Simulation summary

Task: estimate the r2SCAN+rVV10 result for the (0001̄) face of 4H-SiC with one H on each top C atom, after adsorbing 1.0 HF units per nm² (cell area 0.98 nm²) (remark: a rebuilt layer, which a real surface needn't reach; from a provisional projection; on the hexagonally stacked one of this polytype's two terraces).
Answer: ICOHP(H-C), mean for added H bonded to 1 C -9.03 eV and ICOBI-derived mean bond order of H–C bonds formed by added H having 1 C in the first coordination shell 0.87